First-principles data

amorphous InGaZnO4 quenched at 270 K/ps, O atom (bonded to 4 In; 3.43 Å from the defect) at interstitial H (charge -1; as H on metal; nearest metals In at 1.8 Å, In at 1.9 Å, In at 2.6 Å, Zn at 3.2 Å and In at 3.6 Å) by r2SCAN (remark: not checked against measurements; a learned potential made the glass; usually not the lowest form at this charge; without the cell's charged background, about 0.2 eV higher per unit of positive charge; with the core hole its sign may differ) => initial-state contribution to the O 1s binding energy shift from the average over O atoms in the defect-free film 0.02 eV, change in the atom's initial-state O 1s binding energy on introducing the defect 0.00 eV